Calculated properties

formula  case  theory  ionization energy [eV]
YFBr2  neutral F vacancy defect in a sheet, 36-atom supercell  r2SCAN  4.4